DFT results

1. La2AgZn4Ga3 in P-4m2: r²SCAN 3d-projected electron count per Zn site in the occupied bands 9.9, occupied Zn 3d band centre relative to EF -7.40 eV, 4s-projected electron count per Ga site in the occupied bands 1.4, occupied Ga 4s band centre relative to EF -6.40 eV, 4p-projected electron count per Ga site in the occupied bands 2.9, occupied Ga 4p band centre relative to EF -2.34 eV